Calculated properties

The (001) surface plane of Rh$_5$Al$_6$ in Immm, No. 71 (Rh termination above RhAl$_2$) was studied in r2SCAN, where its surface energy equals 1.83 J/m2.